Calculated properties

A Zn atom (bonded to 5 O; to 4 O without the defect; 3.66 Å from the defect) at an O vacancy (charge 0; the missing O was bonded to 2 In and 2 Zn; nearest metals Zn at 1.5 Å, In at 1.9 Å, In at 2.4 Å, Zn at 2.6 Å and Zn at 3.0 Å) in amorphous indium zinc oxide with an atomic In:Zn ratio of 1:3 was studied in r2SCAN (remark: such values missed their lab check; a learned potential made the glass; it may ionize in a larger cell; includes a lasting rearrangement of the glass), where its ⁶⁷Zn quadrupole coupling constant (C_Q) equals -17.9 MHz and its electric-field-gradient (EFG) asymmetry η equals 0.07.
antiparallel bilayer SnS2 sliding from AbC AcB to AbC BaC stacking (stacking written from the bottom layer up, anion sites capitalized) was studied in LDA (remark: not checked against measurements), where its single-layer 2D elastic constant C11 equals 77.5 N/m and its single-layer 2D elastic constant C12 equals 18.6 N/m.
Within r2SCAN, the Ba-N pair (Ba_Hf–N_O) in monoclinic hafnium oxide in P2_1/c (charge +2, at a 3-fold site of O, C1 symmetry, local vibrational mode: the highest of 2, mainly a stretch of O-N) is found to have a mode kinetic energy fraction on the defect N of 0.61, a fraction of the mode's kinetic energy on one O atom 1.34 Å from the defect N atom of 0.29 and a fraction of the mode's kinetic energy on one O atom 1.39 Å from the defect N atom of 0.09.
Within ωB97M-V//ωB97X-D3(BJ), the gas-phase dissociation OPh⁻ → Ph⁻ + O (parent molecule: phenoxyl radical) (remark: not checked against measurements) is found to have a dissociation energy at 0 K of 6.58 eV.